Computed values

| crystal | symmetry | system | functional | remark | result | expt. |
|---|---|---|---|---|---|---|
| AgMoCl6 | R-3, No. 148 | uniaxially strained by +2% along [1-100], zero transverse strain | HISS | - | magnetization M 0.1 Bohr magnetons per atom | - |
| ordered SnTe0.25S1.75 | P3m1, No. 156 | - | rVV10 | - | electron effective mass 0.41 m₀ | - |
| CrSr2O3H | Immm, No. 71 | - | HSE12s | not the ground state | maximum local spin moment 2.432 μB | - |
| GaCd2LiTe4 | I-42m, No. 121 | - | r²SCAN | - | calculated energy band gap 1.7 eV | - |
| GaCo3C | Pm-3m, No. 221 | - | AM05 | doubtful: the average over energy may be far from the value at the Fermi level itself, and can even change the other way | DOS within ~0.2 eV of EF 0.547 states/eV per atom | - |
| CdZnAg2Pd4 | P4/mmm, No. 123 | - | HSE | - | DOS within ~0.2 eV of EF 0.218 states/eV per atom | - |
| vanadium monosulfide | P63mc, No. 186 | - | r²SCAN | - | density 3.356 g/cc; average nearest-neighbor distance ⟨dNN⟩ 2.366 angstrom; lattice parameter a 3.797 angstrom; unit-cell edge length c 6.578 angstrom; shortest V nearest-neighbor distance 2.366 angstrom | VS (phase not stated): density = 4.89 g/cm³ (specific gravity) |
| barium hexafluoronickelate(IV) | R-3m, No. 166 | under biaxial strain of +4.5% in the (0001) plane, other dimensions fixed | r²SCAN | - | strain-induced change in total energy 15.35 meV atom⁻¹; mean in-plane stress (negative in compression) 4.088 GPa | - |